Relaxed structures from a DFT study of one impact of a neutral 25 eV He atom on bare W(100); incident along the normal, on a line that passes 0.90 Å from W at the top and 1.31 Å from W 1.5 Å below the top

They can include metastable forms, forms that only their symmetry keeps from distorting, and reference structures, such as a clean host or a free molecule. Many lattices were held, and may come from another functional. Learned potentials proposed many of the starting structures, and made any amorphous part.

A slab after an impact (1 He and 64 W atoms), relaxed in r2SCAN with the first 8 atoms held:
65
Lattice="0 8.9415 0 -8.9415 -4.4708 0 0 0 25.1" pbc="T T F"
W -4.471 -2.235 2
W -6.706 0 2
W -2.235 0 2
W -4.471 2.235 2
W 0 2.235 2
W -6.706 4.471 2
W -2.235 4.471 2
W 0 6.706 2
W -6.68 -2.238 3.373
W -8.939 0.015 3.365
W -4.479 -0.002 3.391
W -6.705 2.235 3.386
W -2.263 2.233 3.378
W -4.475 4.469 3.39
W -2.245 6.699 3.386
W 0 8.919 3.376
W -8.903 -2.197 4.872
W -6.709 0 5.041
W -2.252 -0.019 5.03
W -4.489 2.237 5.037
W -6.71 4.467 5.04
W -2.238 4.468 5.039
W -4.472 6.704 5.047
W -0.002 6.687 5.029
W -6.701 -2.236 6.59
W -4.485 -0.011 6.586
He -0.519 1.708 6.556
W -6.711 2.218 6.592
W -2.357 2.262 6.583
W -8.914 4.347 6.583
W -4.485 4.47 6.592
W -0.006 4.465 6.591
W -2.251 6.694 6.59
W -4.468 -2.234 8.202
W -6.705 0.003 8.21
W -2.247 -0.011 8.208
W -4.493 2.233 8.208
W -6.708 4.47 8.211
W -2.243 4.47 8.213
W -0.002 6.685 8.211
W -8.895 -2.195 8.352
W -6.694 -2.218 9.786
W -4.474 -0.017 9.764
W -6.715 2.249 9.772
W -2.247 2.247 9.771
W -4.476 4.456 9.77
W -0.002 4.464 9.789
W -2.238 6.717 9.769
W -0.003 8.917 9.768
W -8.939 -2.282 11.409
W -6.713 0.043 11.388
W -2.241 0.037 11.379
W -4.475 2.197 11.369
W -6.712 4.506 11.38
W -2.244 4.51 11.388
W -4.463 6.671 11.373
W -0.004 6.671 11.385
W -6.689 -1.956 12.876
W -8.926 -0.285 12.874
W -4.468 -0.274 12.872
W -6.706 2.51 12.868
W -2.268 2.503 12.864
W -8.939 4.195 12.868
W -4.481 4.193 12.869
W -2.263 6.985 12.87
